## Fe<sub>2</sub>Co (space group P-3m1), -3% biaxial strain parallel to (0001)
DFT-LDA results
calculated band gap: 0.00 eV